First-principles data

According to HSEsol, Ag2Cd4InGaSe8 (space group No. 38) (remark: doubtful: it includes the strain energy of another functional's geometry) has an excess enthalpy over a mechanical mixture of I-42m AgCd2GaSe4 and I-42m AgCd2InSe4 of 3.003 meV per atom.